Calculated properties

rev-vdW-DF2//r2SCAN+rVV10 run on amorphous-state ZrF4, ligand transfer F* + AlCl(CH3)2 → Cl* + AlF(CH3)2, which hands Cl to a top Zr atom (originally bonded to 6 F), simulation cell with a 1.39 nm² cross-section parallel to the surface (remark: not checked against measurements; one site of one small amorphous model) finished: ΔE of the deepest bound state found vs. the separated reactants = -1.51 eV, energy of the separated products relative to the most strongly bound state found = 1.54 eV